{"compound": "LiNbO3-type ZnGeO3", "space_group": "R3c, No. 161", "method": "DFT (PBEsol)", "enthalpy of formation [eV/atom]": -1.6}
{"compound": "MnP-type PdGe", "space_group": "Pnma, No. 62", "method": "optB88-vdW", "enthalpy of formation [eV/atom]": -0.4}
{"compound": "TaNbB4", "space_group": "P6/mmm", "system": "1 + 1 superlattice", "method": "RPA@r²SCAN", "enthalpy of formation [eV/atom]": -0.7}
{"compound": "SrCuSi2 (strontium copper silicide)", "space_group": "Cmcm, No. 63", "method": "SCAN+rVV10", "remark": "doubtful: it includes the strain energy of another functional's geometry", "enthalpy of formation [eV/atom]": -0.4}
{"compound": "Cr3Sn", "space_group": "Pm-3n", "method": "SevenNet-0 (machine-learned potential)", "enthalpy of formation [eV/atom]": 0.1}
{"compound": "Ba2Ga6SiGe", "space_group": "Amm2", "system": "1 + 1 superlattice", "method": "BEEF-vdW", "remark": "doubtful: it includes the strain energy of another functional's geometry", "enthalpy of formation [eV/atom]": -0.4}
{"compound": "RbCu2Cl2I", "space_group": "P21/m", "method": "DFT (PBEsol)", "enthalpy of formation [eV/atom]": -0.9}
{"compound": "ordered Hf1.5Zr1.5N", "space_group": "R32, No. 155", "system": "m/n superlattice, m = 1, n = 1", "method": "SCAN+rVV10", "remark": "doubtful: it includes the strain energy of another functional's geometry", "enthalpy of formation [eV/atom]": -1.1}
{"compound": "NbCoGe", "space_group": "Pnma", "method": "DFT (PBEsol)", "enthalpy of formation [eV/atom]": -0.6}
{"compound": "TaOF2", "space_group": "P4/mmm, No. 123", "method": "SCAN+rVV10", "remark": "doubtful: it includes the strain energy of another functional's geometry", "enthalpy of formation [eV/atom]": -2.9}
{"compound": "antiperovskite Sr3SnO", "space_group": "Pm-3m", "method": "BEEF-vdW", "enthalpy of formation [eV/atom]": -1.6}
{"compound": "Ti-Nb-Fe-Pt compound TiNbFe3Pt3", "space_group": "Pmm2, No. 25", "system": "m/n superlattice, m = 1, n = 1", "method": "MACE-MPA-0 (machine-learned potential)", "enthalpy of formation [eV/atom]": -0.5}